Q: What does r2SCAN+rVV10 give for Mo2Sn3S6Se4 (P3m1)?
A: The ρ is 5.278 g/cc, the mean nearest-neighbor separation is 2.546 angstrom, the a-axis lattice constant is 3.573 angstrom, the unit-cell parameter c is 30.06 angstrom and the mean bond length between the Mo site and its 6 nearest neighbours is 2.530 angstrom.

Q: What does r2SCAN give for CuAl2-type AgIn₂?
A: The ρ is 8.323 g/cc, the mean nearest-neighbor separation is 2.930 angstrom, the shortest In nearest-neighbour distance is 2.962 angstrom and the longest In–X distance (X = first-shell neighbor) is 3.665 angstrom.

Q: What does r2SCAN+D3(BJ) give for Lu2S3 (Pnma)?
A: The ρ is 7.386 g/cc, the mean nearest-neighbor separation is 2.704 angstrom, the a-axis lattice constant is 10.37 angstrom, the lattice parameter b is 3.756 angstrom, the unit-cell parameter c is 10.30 angstrom and the mean bond length between the Lu site and its 7 nearest neighbours is 2.737 angstrom.
When Lu2S3 (corundum, R-3c) is measured, the density is 6.26 g/cm³.

Task: estimate the r2SCAN+rVV10 result for Ge₃C₂ (I4̄m2) (at 4 GPa).
Answer: ρ 5.873 g/cc, mean nearest-neighbor separation 2.001 angstrom, shortest C nearest-neighbour distance 1.622 angstrom, longest C–X distance (X = first-shell neighbor) 1.888 angstrom and volumetric change -9.589 %

Q: What does PBEsol give for Au2CdPbS3Te (Cm)?
A: The ρ is 7.352 g/cc, the a-axis lattice constant is 8.605 angstrom, the lattice parameter b is 8.579 angstrom, the unit-cell parameter c is 7.150 angstrom and the conventional-cell β is 126.7 °.

Task: estimate the PBEsol result for Ir₂PtGa₃ (P4/mmm).
Answer: ρ 15.41 g/cc, mean nearest-neighbor separation 2.635 angstrom, a-axis lattice constant 3.113 angstrom, unit-cell parameter c 8.770 angstrom and mean bond length between the Ir site and its 8 nearest neighbours 2.637 angstrom

Task: estimate the r2SCAN result for RhPt6Ag3 (P3m1).
Answer: ρ 16.91 g/cc, mean nearest-neighbor separation 2.761 angstrom, a-axis lattice constant 2.768 angstrom, unit-cell parameter c 23.63 angstrom and mean bond length between the Rh site and its 12 nearest neighbours 2.758 angstrom

Task: estimate the PBEsol result for RuIr2Ge (Fm-3m).
Answer: ρ 16.19 g/cc, mean nearest-neighbor separation 2.649 angstrom, a-axis lattice constant 6.118 angstrom and mean bond length between the Ru site and its 8 nearest neighbours 2.649 angstrom

Task: estimate the r2SCAN result for Pt₄Al₅Ge (Cmmm).
Answer: ρ 10.82 g/cc, mean nearest-neighbor separation 2.588 angstrom, a-axis lattice constant 4.712 angstrom, lattice parameter b 13.56 angstrom, unit-cell parameter c 4.744 angstrom and mean bond length between the Pt site and its 14 nearest neighbours 2.915 angstrom

Task: estimate the r2SCAN result for Al₂Se₃ (Pna2₁).
Answer: ρ 4.382 g/cc, mean nearest-neighbor separation 2.411 angstrom, a-axis lattice constant 6.564 angstrom, lattice parameter b 11.02 angstrom, unit-cell parameter c 12.19 angstrom and avg. 1NN shell distance (Se site) 2.579 angstrom
In experiments on Al2Se3 (α), the density is 3.91 g/cm³.

Q: What does HSE06 give for Rb₄ZnCdSiSn (Cm)?
A: The ρ is 3.541 g/cc, the mean nearest-neighbor separation is 3.127 angstrom, the a-axis lattice constant is 8.349 angstrom, the lattice parameter b is 11.27 angstrom, the unit-cell parameter c is 6.641 angstrom and the conventional-cell β is 90.82 °.

Q: What does r2SCAN give for LaYNi₄Si₄ (Cmmm)?
A: The ρ is 6.146 g/cc, the mean nearest-neighbor separation is 2.468 angstrom, the a-axis lattice constant is 5.689 angstrom, the lattice parameter b is 9.562 angstrom, the unit-cell parameter c is 5.710 angstrom and the mean bond length between the Ni site and its 4 nearest neighbours is 2.312 angstrom.

Task: estimate the HSE06 result for Mg₂Pb₂SbPAs₂ (P1).
Answer: ρ 5.327 g/cc, mean nearest-neighbor separation 2.633 angstrom, a-axis lattice constant 6.196 angstrom, lattice parameter b 6.219 angstrom, unit-cell parameter c 12.39 angstrom and mean bond length between the Pb site and its 4 nearest neighbours 2.729 angstrom

Q: What does HSE06 give for BiTlF₆ (Fm3̄m) (under uniaxial strain of +2.4% in the [001] direction)?
A: The ρ is 4.988 g/cc, the mean nearest-neighbor separation is 2.185 angstrom, the shortest F nearest-neighbour distance is 2.157 angstrom, the longest F–X distance (X = first-shell neighbor) is 2.299 angstrom and the ⟨ε⊥⟩ is -0.231 %.

Task: estimate the PBEsol result for Heusler NbCo₂Al (Fm3̄m) (under uniaxial strain of -1% in the [001] direction).
Answer: ρ 7.746 g/cc, mean nearest-neighbor separation 2.549 angstrom, shortest Al nearest-neighbour distance 2.549 angstrom, longest Al–X distance (X = first-shell neighbor) 2.549 angstrom and ⟨ε⊥⟩ 0.343 %

Task: estimate the PBEsol result for Mg2HgS2Te (Cm).
Answer: ρ 4.605 g/cc, mean nearest-neighbor separation 2.515 angstrom, a-axis lattice constant 13.99 angstrom, lattice parameter b 4.243 angstrom, unit-cell parameter c 5.905 angstrom and conventional-cell β 114.8 °

Q: What does PBEsol give for Ca₂FeO₃ (Immm)?
A: The ρ is 4.202 g/cc, the mean nearest-neighbor separation is 2.026 angstrom, the a-axis lattice constant is 3.271 angstrom, the lattice parameter b is 3.699 angstrom, the unit-cell parameter c is 12.02 angstrom and the mean bond length between the Fe site and its 4 nearest neighbours is 1.883 angstrom.

Task: estimate the PBEsol result for CeAu4ZnGa (P42/mmc).
Answer: ρ 13.74 g/cc, mean nearest-neighbor separation 2.753 angstrom, a-axis lattice constant 6.946 angstrom and unit-cell parameter c 5.327 angstrom

Q: What does r2SCAN give for YZr₂Ge₄ (Immm)?
A: The ρ is 6.594 g/cc, the mean nearest-neighbor separation is 2.716 angstrom, the a-axis lattice constant is 3.799 angstrom, the lattice parameter b is 3.978 angstrom, the unit-cell parameter c is 18.72 angstrom and the mean bond length between the Zr site and its 7 nearest neighbours is 2.807 angstrom.

Q: What does r2SCAN+D3(BJ) give for Ti₂Zr₂S₇Se (P3m1)?
A: The ρ is 3.793 g/cc, the mean nearest-neighbor separation is 2.505 angstrom, the a-axis lattice constant is 3.563 angstrom, the unit-cell parameter c is 23.16 angstrom and the mean bond length between the Ti site and its 6 nearest neighbours is 2.455 angstrom.

Q: What does PBEsol give for YCuO3 (R-3c)?
A: The ρ is 6.346 g/cc, the mean nearest-neighbor separation is 1.993 angstrom, the a-axis lattice constant is 5.415 angstrom, the unit-cell parameter c is 12.40 angstrom and the mean bond length between the Y site and its 3 nearest neighbours is 2.232 angstrom.

Task: estimate the r2SCAN result for TaRh2Al5 (Cm).
Answer: ρ 7.251 g/cc, mean nearest-neighbor separation 2.546 angstrom, a-axis lattice constant 18.42 angstrom, lattice parameter b 2.932 angstrom, unit-cell parameter c 4.432 angstrom and conventional-cell β 93.28 °

Q: What does r2SCAN give for Sc₂PtAl₄Si₂ (I4/mmm)?
A: The ρ is 4.740 g/cc, the mean nearest-neighbor separation is 2.580 angstrom, the a-axis lattice constant is 4.088 angstrom, the unit-cell parameter c is 18.82 angstrom and the mean bond length between the Si site and its 9 nearest neighbours is 2.786 angstrom.

Task: estimate the HSE06 result for KBaAgHfS₄ (P4̄2c).
Answer: ρ 4.378 g/cc, mean nearest-neighbor separation 2.606 angstrom, a-axis lattice constant 7.418 angstrom, unit-cell parameter c 8.147 angstrom and mean bond length between the K site and its 4 nearest neighbours 2.925 angstrom

Q: What does r2SCAN give for Hf₆RhPb₂ (P6̄2m)?
A: The ρ is 13.61 g/cc, the mean nearest-neighbor separation is 2.854 angstrom, the a-axis lattice constant is 8.009 angstrom, the unit-cell parameter c is 3.489 angstrom and the mean bond length between the Pb site and its 9 nearest neighbours is 3.042 angstrom.

Task: estimate the r2SCAN result for In₂Ga₃AlAs₆ (P1).
Answer: ρ 5.155 g/cc, mean nearest-neighbor separation 2.492 angstrom, a-axis lattice constant 8.232 angstrom, lattice parameter b 8.233 angstrom and unit-cell parameter c 9.173 angstrom

Task: estimate the r2SCAN result for ordered Al₀.₅In₂.₅Zr₂ (P4/mmm).
Answer: ρ 7.324 g/cc, mean nearest-neighbor separation 3.121 angstrom, a-axis lattice constant 3.125 angstrom, unit-cell parameter c 22.42 angstrom and mean bond length between the Al site and its 12 nearest neighbours 3.155 angstrom

Q: What does r2SCAN give for V₂SnO₆ (P3̄1m) (magnetic moments reversed on every other (112̄0) plane)?
A: The ρ is 5.639 g/cc and the mean nearest-neighbor separation is 1.873 angstrom.

Q: What does PBEsol give for Pt₇Pd₂ (P6̄2m)?
A: The ρ is 19.33 g/cc, the mean nearest-neighbor separation is 2.656 angstrom, the a-axis lattice constant is 7.634 angstrom, the unit-cell parameter c is 2.687 angstrom and the avg. 1NN shell distance (Pt site) is 2.793 angstrom.

Task: estimate the PBEsol result for ordered Sn₀.₅Ge₀.₅As (I4̄2d).
Answer: ρ 5.914 g/cc, mean nearest-neighbor separation 2.557 angstrom, a-axis lattice constant 6.917 angstrom, unit-cell parameter c 8.009 angstrom and mean bond length between the Sn site and its 4 nearest neighbours 2.841 angstrom

Q: What does r2SCAN give for Ba6NiMn (P-31c) (remark: not the ground state)?
A: The ρ is 3.794 g/cc, the mean nearest-neighbor separation is 3.139 angstrom, the a-axis lattice constant is 7.971 angstrom, the unit-cell parameter c is 14.91 angstrom and the mean bond length between the Mn site and its 6 nearest neighbours is 3.411 angstrom.

Task: estimate the rev-vdW-DF2 result for NCl (P1̄).
Answer: ρ 1.743 g/cc and mean nearest-neighbor separation 1.559 angstrom